compound  space group  functional  remark  formation energy [eV atom⁻¹]
PtTiN₂  R-3m  rSCAN  doubtful: it includes the strain energy of another functional's geometry  -0.2